alpha-quartz SiO2 (space group P3221), interstitial Ag, charge +2, spin 1/2, about C2 symmetry, nucleus: O with 2 Si at 1.63 to 1.66 Å and 1 Ag at 2.50 Å, 2.5 Å from the atom with the most spin, mean of 2 alike; PBEsol on HSE06 geometries; isotropic ¹⁷O hyperfine coupling a -13.8 MHz; axial ¹⁷O hyperfine coupling b (A∥ = a + 2b) -5.55 MHz; quadrupole coupling eQVzz/h of ¹⁷O -4.66 MHz; net spin on the atom (in its Voronoi cell) 0.032 electrons